bare W(110), reaction AlCl3 → AlCl2* + Cl* at a full inhibitor layer of (dimethylamino)trimethylsilane (bound by SiMe3(NMe2) → SiC5H14N* + ½ H2; 2.0 per nm²), 1.48 nm² cell by rev-vdW-DF2//r2SCAN+rVV10 (remark: not checked against measurements; the inhibitors move aside, over an unknown barrier; the top may be a constrained point on the way into the layer) → transition-state level, with the zero of energy at the separated reactants -0.65 eV
hydroxylated monoclinic ZrO2(-111), with 4.5 bridging OH per nm², reaction [C4H8O]H* + MoO2Cl2 → [C4H8O]MoOCl2(OH)* at a full inhibitor layer of butanal (bound by butanal + H* → C4H9O*; 3.0 per nm²), less one molecule per cell,, 1.33 nm² cell by optB88-vdW//r2SCAN+rVV10 (remark: not checked against measurements) → transition-state level, with the zero of energy at the separated reactants 0.05 eV, activation energy from the adsorbed state 2.15 eV, ΔE_rxn (separated reactants → adsorbed products) -0.16 eV
clean Ru(0001), reaction HfCpCl3 → Hf(C5H5)Cl2* + Cl* (HfCpCl3 = trichloro(cyclopentadienyl)hafnium) at a full inhibitor layer of acetic acid (bound by AcOH → C2H3O2* + ½ H2; 7.6 per nm²), A = 1.57 nm² per cell by rev-vdW-DF2//r2SCAN+rVV10 (remark: not checked against measurements; from a constrained structure, not a true saddle; the inhibitors move aside, over an unknown barrier) → transition-state level, with the zero of energy at the separated reactants 5.15 eV, activation energy from the adsorbed state 5.53 eV, change in transition-state energy on inhibition, inhibited minus uninhibited, most favourable site on each surface 7.54 eV
NH2/NH-terminated amorphous Si3N4 (4.3 NH2/nm², 4.3 NH/nm²), reaction [C5H9O2]* + HfCp(NMe2)3 → NMe2* + [C5H9O2]Hf(C5H5)(NMe2)2 (HfCp(NMe2)3 = (cyclopentadienyl)tris(dimethylamido)hafnium) at a full inhibitor layer of pivalic acid (bound by tBuCOOH + NH2* → C5H9O2* + NH3; 3.4 per nm²), less one molecule per cell,, A = 1.16 nm² per cell by rev-vdW-DF2//r2SCAN+rVV10 (remark: not checked against measurements; from a constrained structure, not a true saddle; its edge-sharing tetrahedra may be unusually reactive; one patch of a glass that a learned potential made; the slab has a lower form) → transition-state level, with the zero of energy at the separated reactants 3.85 eV, activation energy from the adsorbed state 4.61 eV
TiN (100), bare, reaction [C4H9S]* + MoOCl4 → Cl* + [C4H9S]MoOCl3 at a full inhibitor layer of butanethiol (bound by BuSH → C4H9S* + ½ H2; 5.6 per nm²), A = 1.78 nm² per cell by r2SCAN+rVV10 (remark: not checked against measurements; from a constrained structure, not a true saddle; the products lie above the transition state; the reference layer relaxed to a lower form; the top may be a constrained point on the way into the layer) → transition-state level, with the zero of energy at the separated reactants 0.62 eV
organosilicate glass (SiCOH) with CH2 as a quarter of its bridges (modelled as Si32C16O48H32), reaction Si-C + HCl → Si-Cl + H-C of one molecule with one Si-C bond, lowest found in a search over such bonds by r2SCAN on r2SCAN+rVV10 geometries (remark: barely checked against measurements; the glass is a bond-switching model; probably about 0.2 eV too low, to judge by coupled cluster on molecules) → ΔE‡ (relative to the separated gas molecule and glass) 1.32 eV
a-SiCN:H (39 at.% H, Si36N22C28H54), reaction Si-N + CH3OH → Si-OCH3 + H-N of one molecule with one Si-N bond, lowest located in a site search for this bond type by PBE0-D3(BJ) on r2SCAN+rVV10 geometries (remark: barely checked against measurements; the glass is a bond-switching model; probably about 0.2 eV too low, to judge by coupled cluster on molecules; the attacked bond doesn't fully break) → ΔE‡ (relative to the separated gas molecule and glass) 0.38 eV
amorphous HfO2 film surface with an areal OH density of 6.7/nm², reaction O-[C4H12NSi]* + HfCp2Me2 → O-Hf(C5H5)2Me* + [C4H12NSi]Me (HfCp2Me2 = bis(cyclopentadienyl)dimethylhafnium) at a full inhibitor layer of bis(dimethylamino)dimethylsilane (bound by SiMe2(NMe2)2 + H* → SiC4H12N* + C2H7N; 1.7 per nm²), less one molecule per cell,, A = 1.19 nm² per cell by ωB97M-V//r2SCAN+rVV10 (remark: not checked against measurements; an unconfirmed saddle; one patch of a glass that a learned potential made; other bonds change too) → transition-state level, with the zero of energy at the separated reactants 1.47 eV, activation energy from the adsorbed state 2.77 eV
amorphous Al2O3 film surface with an areal OH density of 7.2/nm², reaction O-H* + AlMe2(OiPr) → O-AlMe2* + iPrOH (AlMe2(OiPr) = isopropoxodimethylaluminium) at a full inhibitor layer of acetic acid (bound by AcOH + OH* → C2H3O2* + H2O; 5.4 per nm²), A = 1.11 nm² per cell by r2SCAN+rVV10 (remark: not checked against measurements; one patch of a glass that a learned potential made; the reference layer relaxed to a lower form; the slab has a lower form) → transition-state level, with the zero of energy at the separated reactants 0.79 eV, activation energy from the adsorbed state 2.31 eV, change in transition-state energy on inhibition, inhibited minus uninhibited, most favourable site on each surface 3.20 eV, ΔE_rxn (separated reactants → adsorbed products) 0.40 eV, net reaction energy with reactants and products at infinite separation 0.37 eV
clean Mo(110), reaction [C2H5S]* + Mo(CO)6 → [C2H5S]Mo(CO)5* + CO at a full inhibitor layer of ethanethiol (bound by EtSH → C2H5S* + ½ H2; 5.9 per nm²), less one molecule per cell,, A = 1.54 nm² per cell by r2SCAN+rVV10 (remark: not checked against measurements; from a constrained structure, not a true saddle) → transition-state level, with the zero of energy at the separated reactants 0.68 eV, activation energy from the adsorbed state 1.03 eV
amorphous SiO2 with 4.1 OH per nm², reaction O-[C3H9Si]* + HfCp(OMe)3 → O-Hf(C5H5)(OMe)2* + [C3H9Si]OMe (HfCp(OMe)3 = (cyclopentadienyl)trimethoxohafnium) at a full inhibitor layer of (dimethylamino)trimethylsilane (bound by SiMe3(NMe2) + H* → SiC3H9* + C2H7N; 2.8 per nm²), less one molecule per cell,, 1.45 nm² cell by HSE06-D3(BJ)//r2SCAN+rVV10 (remark: not checked against measurements; an unconfirmed saddle; one patch of a glass that a learned potential made; the slab has a lower form) → transition-state level, with the zero of energy at the separated reactants 1.19 eV, activation energy from the adsorbed state 1.96 eV
amorphous InGaZnO4 film surface with an areal OH density of 6.9/nm², reaction O-H* + Ru(tmm)(CO)3 → O-Ru(CO)3(tmm·H)* (Ru(tmm)(CO)3 = tricarbonyl(trimethylenemethane)ruthenium) at a full inhibitor layer of (dimethylamino)trimethylsilane (bound by SiMe3(NMe2) + H* → SiC3H9* + C2H7N; 3.4 per nm²), less one molecule per cell,, A = 1.16 nm² per cell by optB88-vdW//r2SCAN+rVV10 (remark: not checked against measurements; from a constrained structure, not a true saddle; one patch of a glass that a learned potential made; the slab has a lower form; the true top may be higher) → transition-state level, with the zero of energy at the separated reactants 1.19 eV, activation energy from the adsorbed state 1.94 eV, change in transition-state energy on inhibition, inhibited minus uninhibited, most favourable site on each surface 1.04 eV
clean Pt(111), reaction MoO2Cl2 → MoO2Cl* + Cl* at a full inhibitor layer of (dimethylamino)trimethylsilane (bound by SiMe3(NMe2) → SiC5H14N* + ½ H2; 1.8 per nm²), A = 1.67 nm² per cell by r2SCAN+rVV10 (remark: not checked against measurements) → transition-state level, with the zero of energy at the separated reactants -1.19 eV, change in transition-state energy on inhibition, inhibited minus uninhibited, most favourable site on each surface 0.40 eV, ΔE_rxn (separated reactants → adsorbed products) -1.34 eV
bare Cu(111), reaction RuO4 → RuO3* + O* at a full inhibitor layer of 1-hexyne (bound by BuCCH → C6H9* + ½ H2; 6.1 per nm²), 1.48 nm² cell by rev-vdW-DF2//r2SCAN+rVV10 (remark: not checked against measurements; from a constrained structure, not a true saddle; the inhibitors move aside, over an unknown barrier; the top may be a constrained point on the way into the layer) → transition-state level, with the zero of energy at the separated reactants 0.52 eV, change in transition-state energy on inhibition, inhibited minus uninhibited, most favourable site on each surface 2.31 eV
organosilicate glass (SiCOH) with two methyl groups to three Si (modelled as Si27C18O45H54), reaction Si-CH3 + HBr → Si-Br + CH4 of one molecule with one Si-CH3 bond, at one 1.84 Å bond picked as typical, with the attacked Si bonded to 3 O and 1 C, and the leaving C to 3 H and 1 Si at angles of 110°, 112° and 112° to the bond by rev-vdW-DF2 on r2SCAN+rVV10 geometries (remark: barely checked against measurements; the glass is a bond-switching model; probably about 0.2 eV too low, to judge by coupled cluster on molecules) → ΔE‡ (relative to the separated gas molecule and glass) 1.45 eV, activation energy relative to the molecule's lowest-energy state next to the bond 1.81 eV
amorphous WO3 with 4.1 OH per nm² (a model of tungsten's native oxide), reaction O-H* + HfCl4 → O-HfCl3* + HCl at a full inhibitor layer of bis(dimethylamino)dimethylsilane (bound by SiMe2(NMe2)2 + 2 H* → SiC4H13N* + C2H7N; 2.0 per nm²), less one molecule per cell,, 1.46 nm² cell by rev-vdW-DF2//r2SCAN+rVV10 (remark: not checked against measurements; an unconfirmed saddle; one patch of a glass that a learned potential made) → transition-state level, with the zero of energy at the separated reactants -1.16 eV, activation energy from the adsorbed state 0.57 eV, change in transition-state energy on inhibition, inhibited minus uninhibited, most favourable site on each surface -0.56 eV
a-AlOF, ligand transfer F* + AlCl(CH3)2 → CH3* + AlFCl(CH3), which hands CH3 to a top Al atom (originally bonded to 4 F and 2 O), surface area of 1.39 nm² per cell by r2SCAN+rVV10 (remark: this method missed its lab check on barriers; a higher saddle may lie on the way; a lower path may exist; one site of one small amorphous model; the barrier may be largely the molecule's release from another site; the starting site has a lower form) → relative energy of the transition state, with the separated reactants as zero 0.21 eV, transition-state energy relative to the adsorbed products 2.15 eV, overall activation barrier including product desorption (maximum energy increase from any state to a subsequent one) 2.28 eV
borophosphosilicate glass with three B and two P to 14 Si (modelled as Si28B6P4O75), reaction B-O + H2O → B-OH + H-O of one molecule with one B-O bond, at one 1.35 Å bond picked as typical, with the attacked B bonded to 3 O, and the leaving O to 1 B and 1 Si at an angle of 142° to the bond by r2SCAN+rVV10 (remark: barely checked against measurements; the glass is a bond-switching model; probably about 0.2 eV too low, to judge by coupled cluster on molecules) → ΔE‡ (relative to the separated gas molecule and glass) 0.70 eV, activation energy relative to the molecule's lowest-energy state next to the bond 1.28 eV